{"compound": "indium zinc oxide (amorphous, 2 In per 1 Zn)", "system": "In atom (bonded to 4 O; to 5 O without the defect; 2.56 Å from the defect) at an O vacancy (charge +2; the missing O was bonded to 3 In and 1 Zn; nearest metals In at 2.0 Å, Zn at 2.4 Å, In at 2.5 Å, In at 2.6 Å and Zn at 3.2 Å)", "method": "LAK on r2SCAN geometries", "remark": "such values missed their lab check, which had only other elements; a learned potential made the glass", "quadrupole coupling constant C_Q of ¹¹⁵In [MHz]": 243}
{"compound": "amorphous phase of In-Ga-Zn-O with 10:1:1 cation stoichiometry", "system": "In atom (neighbours O at 2.09, 2.12, 2.12, 2.13, 2.25 and 2.46 Å; nearest metal In at 3.10 Å; 2.59 Å from the defect) at interstitial H (charge +1; as a hydroxyl; nearest metals In at 2.5 Å, In at 2.6 Å, In at 2.6 Å, In at 2.8 Å and In at 3.1 Å)", "method": "LAK on r2SCAN geometries", "remark": "such values missed their lab check, which had only other elements; a learned potential made the glass; includes a lasting rearrangement of the glass", "quadrupole coupling constant C_Q of ¹¹⁵In [MHz]": 220, "η (EFG)": 0.26}
{"compound": "amorphous phase of In-Ga-Zn-O with 1:2:1 cation stoichiometry", "system": "In atom (bonded to 6 O; 3.60 Å from the defect) at interstitial H (charge -1; as H on metal; nearest metals In at 1.7 Å, Ga at 2.5 Å, Ga at 3.1 Å, Ga at 3.1 Å and In at 3.2 Å)", "method": "HSE06 on r2SCAN geometries", "remark": "such values missed their lab check, which had only other elements; a learned potential made the glass; usually not the lowest form at this charge", "quadrupole coupling constant C_Q of ¹¹⁵In [MHz]": 256}
{"compound": "amorphous In-Ga oxide (In:Ga = 1:5)", "system": "In atom (bonded to 6 O at 2.07 to 2.33 Å), defect-free, quenched sample 4", "method": "r2SCAN", "remark": "such values missed their lab check, which had only other elements; a learned potential made the glass; the sign means little, as η is near 1", "quadrupole coupling constant C_Q of ¹¹⁵In [MHz]": 191, "η (EFG)": 0.94}
{"compound": "amorphous In-Ga-Zn oxide (In:Ga:Zn = 3:1:2)", "system": "In atom (bonded to 5 O; 3.68 Å from the defect) at an O vacancy (charge +2; the missing O was bonded to 2 In, 1 Ga and 1 Zn; nearest metals In at 2.0 Å, Ga at 2.1 Å, In at 2.6 Å, Zn at 2.8 Å and Zn at 3.2 Å)", "method": "HSE06 on r2SCAN geometries", "remark": "such values missed their lab check, which had only other elements; a learned potential made the glass; includes a lasting rearrangement of the glass", "quadrupole coupling constant C_Q of ¹¹⁵In [MHz]": 207}
{"compound": "amorphous In-Zn oxide (In:Zn = 1:3)", "system": "In atom (bonded to 4 O; to 5 O without the defect; 2.41 Å from the defect) at an O vacancy holding one H (charge +1; as H on metal; the missing O was bonded to 2 In and 2 Zn; nearest metals Zn at 1.9 Å, Zn at 2.2 Å, In at 2.4 Å, In at 2.4 Å and Zn at 3.1 Å)", "method": "r2SCAN", "remark": "such values missed their lab check, which had only other elements; a learned potential made the glass", "quadrupole coupling constant C_Q of ¹¹⁵In [MHz]": 188, "η (EFG)": 0.61}
{"compound": "indium zinc oxide (amorphous, 5 In per 1 Zn)", "system": "In atom (bonded to 6 O; 3.70 Å from the defect) at interstitial H (charge -1; as H on metal; nearest metals In at 1.8 Å, In at 2.1 Å, In at 2.8 Å, In at 3.1 Å and In at 3.2 Å)", "method": "HSE06 on r2SCAN geometries", "remark": "such values missed their lab check, which had only other elements; a learned potential made the glass; usually not the lowest form at this charge; the sign means little, as η is near 1", "quadrupole coupling constant C_Q of ¹¹⁵In [MHz]": -211}
{"compound": "amorphous phase of In-Ga-Zn-O with 2:1:2 cation stoichiometry", "system": "In atom (bonded to 5 O; 3.59 Å from the defect) at an O vacancy (charge 0; the missing O was bonded to 1 Ga and 3 Zn; nearest metals Zn at 1.2 Å, Ga at 1.9 Å, Zn at 2.3 Å, Zn at 2.6 Å and Zn at 3.6 Å)", "method": "r2SCAN", "remark": "such values missed their lab check, which had only other elements; a learned potential made the glass", "quadrupole coupling constant C_Q of ¹¹⁵In [MHz]": 163, "η (EFG)": 0.52}
{"compound": "amorphous phase of In-Ga-Zn-O with 2:3:1 cation stoichiometry", "system": "In atom (neighbours O at 2.03, 2.08, 2.09 and 2.20 Å; nearest metal Zn at 3.10 Å; 2.44 Å from the defect) at an O vacancy (charge +2; the missing O was bonded to 1 In, 1 Ga and 1 Zn; nearest metals Zn at 2.3 Å, In at 2.4 Å, Ga at 2.6 Å, In at 3.0 Å and In at 3.2 Å)", "method": "r2SCAN", "remark": "such values missed their lab check, which had only other elements; a learned potential made the glass; includes a lasting rearrangement of the glass", "quadrupole coupling constant C_Q of ¹¹⁵In [MHz]": 666, "η (EFG)": 0.28}
{"compound": "amorphous phase of In-Ga-Zn-O with 5:1:3 cation stoichiometry", "system": "In atom (bonded to 6 O; 2.56 Å from the defect) at an O vacancy (charge +2; the missing O was bonded to 3 In and 1 Zn; nearest metals Zn at 2.2 Å, In at 2.4 Å, In at 2.5 Å, In at 2.6 Å and In at 3.0 Å)", "method": "HSE06 on r2SCAN geometries", "remark": "such values missed their lab check, which had only other elements; a learned potential made the glass", "quadrupole coupling constant C_Q of ¹¹⁵In [MHz]": 188}
{"compound": "amorphous In-Ga-Zn oxide (In:Ga:Zn = 2:1:1)", "system": "In atom (bonded to 6 O; 3.87 Å from the defect) at an O vacancy with one H 2.1 Å away (charge -1; as H on metal; the missing O was bonded to 2 In and 1 Ga; the metals nearest to the vacant site are Ga at 1.5 Å, In at 1.7 Å, In at 2.3 Å, Ga at 3.8 Å and In at 3.9 Å)", "method": "r2SCAN", "remark": "such values missed their lab check, which had only other elements; a learned potential made the glass; metals trap two of the electrons, and in HSE06 such forms are almost never as stable as charge +1", "quadrupole coupling constant C_Q of ¹¹⁵In [MHz]": 137, "η (EFG)": 0.40}
{"compound": "indium zinc oxide (amorphous, 1 In per 1 Zn)", "system": "In atom (bonded to 6 O; 3.25 Å from the defect) at an O vacancy holding two H (charge 0; as two H on metals; the missing O was bonded to 3 In; nearest metals In at 1.9 Å, In at 2.3 Å, In at 2.4 Å, Zn at 3.2 Å and Zn at 3.3 Å)", "method": "LAK on r2SCAN geometries", "remark": "such values missed their lab check, which had only other elements; a learned potential made the glass; includes a lasting rearrangement of the glass", "quadrupole coupling constant C_Q of ¹¹⁵In [MHz]": 169}
{"compound": "indium gallium oxide (amorphous, 3 In per 1 Ga)", "system": "In atom (bonded to 6 O; 2.61 Å from the defect) at interstitial H (charge -1; as a hydroxyl; nearest metals In at 2.6 Å, In at 2.6 Å, In at 2.7 Å, In at 2.7 Å and In at 3.1 Å)", "method": "LAK on r2SCAN geometries", "remark": "such values missed their lab check, which had only other elements; a learned potential made the glass; metals trap two of the electrons, and in HSE06 such forms are almost never as stable as charge +1; includes a lasting rearrangement of the glass", "quadrupole coupling constant C_Q of ¹¹⁵In [MHz]": -67}
{"compound": "amorphous In2O3", "system": "In atom (bonded to 6 O; 2.44 Å from the defect) at interstitial H (charge -1; as a hydroxyl; nearest metals In at 2.4 Å, In at 2.5 Å, In at 2.7 Å, In at 2.9 Å and In at 2.9 Å)", "method": "LAK on r2SCAN geometries", "remark": "such values missed their lab check, which had only other elements; a learned potential made the glass; it may ionize in a larger cell; metals trap two of the electrons, and in HSE06 such forms are almost never as stable as charge +1; includes a lasting rearrangement of the glass", "quadrupole coupling constant C_Q of ¹¹⁵In [MHz]": 143}
{"compound": "amorphous In-Ga-Zn oxide (In:Ga:Zn = 1:1:4)", "system": "In atom (bonded to 5 O at 2.10 to 2.24 Å), defect-free, quenched sample 6", "method": "HSE06 on r2SCAN geometries", "remark": "such values missed their lab check, which had only other elements; a learned potential made the glass", "quadrupole coupling constant C_Q of ¹¹⁵In [MHz]": -107}
{"compound": "amorphous InGaZnO4 quenched at 3 K/ps", "system": "In atom (with a share of the trapped electrons; neighbours O at 2.26, 2.32, 2.33 and 2.51 Å; nearest metal Zn at 2.93 Å; 1.63 Å from the defect) at an O vacancy (charge 0; the missing O was bonded to 1 In, 1 Ga and 1 Zn; nearest metals Zn at 1.5 Å, In at 1.6 Å, Ga at 2.6 Å, Ga at 3.3 Å and In at 3.7 Å)", "method": "r2SCAN", "remark": "such values missed their lab check, which had only other elements; a learned potential made the glass", "quadrupole coupling constant C_Q of ¹¹⁵In [MHz]": -245, "η (EFG)": 0.32}